[r2SCAN+rVV10] monoclinic ZrO2, space group P21/c, doped with neodymium (12.5% of cation sites) and containing 3.12% compensating oxygen vacancies, 0 GPa, Zr28Nd4O62 quasirandom supercell, single configuration: Q_Bader(Nd), mean = 2.21 e, Q_Bader(Zr), mean = 2.67 e, Q_Bader(O), mean = -1.35 e
[r2SCAN+rVV10] polar orthorhombic HfO2 (space group 29) with cation-site Nd at 6.25% and compensating O vacancies on 1.56% of the O sublattice, (111) thin film under 0% biaxial strain, one quasirandom Hf30Nd2O63 supercell: Q_Bader(Nd), mean = 2.20 e, Q_Bader(Hf), mean = 2.73 e, Q_Bader(O), mean = -1.37 e